AlHfPd₆ (P4/mmm)
functional: optPBE-vdW
density of states within about 0.4 eV of the Fermi level: 0.450 states/eV per atom

ordered Sn₀.₁₂₅Ge₀.₈₇₅ (R3)
functional: r²SCAN
density of states within about 0.4 eV of the Fermi level: 0.204 states/eV per atom

Pt3Ni2CuAl9 (P3m1), Au substituting for Pt (site 1 of 3), 1 in 9
functional: HISS
density of states within about 0.4 eV of the Fermi level: 0.151 states/eV per atom

TiMnRuSn (F-43m), Zn substituting for Mn, 1 in 8
functional: GGA-PBEsol
density of states within about 0.4 eV of the Fermi level: 0.724 states/eV per atom
spin polarisation near the Fermi level: -39.00 %
net spin moment of the cell: 4.955 μB
largest spin moment on one atom: 2.864 μB

AgHf₂S₄ (Fd3̄m), Au dopant on an Ag site, with 12.5% gold
functional: r2SCAN+SOC
density of states within about 0.4 eV of the Fermi level: 0.357 states/eV per atom

La₄SSbSe₂ (Imma), neutral Sb-site vacancy, 32-atom simulation cell
functional: r²SCAN
density of states within about 0.4 eV of the Fermi level: 0.559 states/eV per atom

CaIr₂Si (I4₁/amd)
functional: BEEF-vdW
density of states within about 0.4 eV of the Fermi level: 0.471 states/eV per atom

BiCu₂La₃O₈ (P4mm), Au dopant on a Cu site (site 1 of 2), sublattice concentration 1/4
functional: TASK
density of states within about 0.4 eV of the Fermi level: 0.101 states/eV per atom
net spin moment of the cell: 0.395 μB
largest spin moment on one atom: 0.133 μB

AlAu₂Mg₃Y₃ (P6̄2m), neutral Mg-site vacancy, 27-atom simulation cell
functional: GGA-PBEsol
density of states within about 0.4 eV of the Fermi level: 0.651 states/eV per atom

IrRh₈RuV₂ (C2/m)
functional: vdW-DF-cx
density of states within about 0.4 eV of the Fermi level: 0.939 states/eV per atom
energy of mixing from VIrRh4 and VRuRh4 in the Cmmm structure: -1.763 meV/atom

Mo₂Se₅Ta₂Te₃ (P3m1)
functional: mBEEF
density of states within about 0.4 eV of the Fermi level: 0.277 states/eV per atom
spin polarisation near the Fermi level: -3.66 %
largest spin moment on one atom: 0.502 μB

HfN₄Y₂Zr (P2/m), neutral Y antisite on the Hf site, 32-atom simulation cell
functional: GGA-PBEsol
density of states within about 0.4 eV of the Fermi level: 0.203 states/eV per atom